r²SCAN+rVV10 run on YLa3Cs2Cl14 [No. 63] finished: energy of formation = -2.7 eV/atom
r²SCAN run on Co5H3 [C2/m] finished: net moment = 1.0 μB/atom
r²SCAN+U run on TiMnCaSrO6 [No. 28] finished: energy of formation = -3.0 eV/atom
GGA-PBE run on LuSc3(BO3)4 [R32] finished: energy of formation = -3.0 eV/atom
HSE run on BeLi2P4O12 [No. 114] finished: volume = 12 Å³/atom
r²SCAN run on HfRe2 [Fd-3m] finished: shear modulus = 60 GPa, Young's modulus = 167 GPa
r²SCAN+U run on Fe2MnO2F4 [No. 136] finished: energy of formation = -2.4 eV/atom
GGA-PBE run on WTaTe [No. 129] finished: density = 12.67 g/cm³, energy above competing phases = 197 meV/atom, cohesive energy = 6.36 eV/atom, states at Fermi level = 0.53 per eV per atom
DD-r²SCANH with spin-orbit coupling run on TaLuBa2O6 [No. 225] finished: computed band gap = 5.9 eV
r²SCAN run on ZrSc2Cl4 [No. 12] finished: volume = 25 Å³/atom
GGA-PBE run on Ta2NiO6 [No. 71], no spin finished: energy of formation = -2.3 eV/atom
r²SCAN run on BeMgLiH5 [No. 2] finished: computed band gap = 4.5 eV
r²SCAN run on PtMg [No. 123], no spin finished: density = 11.79 g/cm³, cohesive energy = 4.61 eV/atom, states at Fermi level = 0.20 per eV per atom
r²SCAN+rVV10 run on Tl2NbVCl6 [P-3m1] finished: energy of formation = -1.4 eV/atom
r²SCAN run on Co2Mn [No. 164] finished: density = 8.22 g/cm³, energy above competing phases = -32 meV/atom, cohesive energy = 4.37 eV/atom, states at Fermi level = 0.18 per eV per atom
r²SCAN+rVV10 run on Sn2PbF6 [No. 1] finished: volume = 17 Å³/atom